First-principles data

| crystal | space group | theory | remark | energy of mixing from Zn4SSe2Te and Cd4SSe2Te in the Cm structure [meV/atom] |
|---|---|---|---|---|
| Zn2Cd2SSe2Te | Cm, No. 8 | optB88-vdW | doubtful: it includes the strain energy of another functional's geometry | 10.77 |